Simulation summary

Compound	Symmetry	Case	Functional	Result
Al5As3PSb	Imm2	in the Ga5PAs3Sb lattice	GFN1-xTB (tight binding)	bulk elastic modulus 39 GPa
ε-InSe	-	under uniaxial strain of +3.6% in the [11-20] direction	r2SCAN+D3(BJ)	cell volume per atom 30.0 Å^3/atom
Ir7Sn	Fm-3m	-	SevenNet-0 (machine-learned potential)	lowest q = 0 optical phonon frequency ν_opt (minus sign if imaginary) 48.85 1/cm
Hg4ZnSeTe4	I-4m2	-	DFT (PBEsol)	Hill shear modulus 15.41 GPa; VRH-averaged elastic modulus E 41.53 GPa; second-order elastic constant C11 70.76 GPa; second-order elastic constant C12 26.08 GPa; second-order elastic constant C13 39.21 GPa; second-order elastic constant C33 56.60 GPa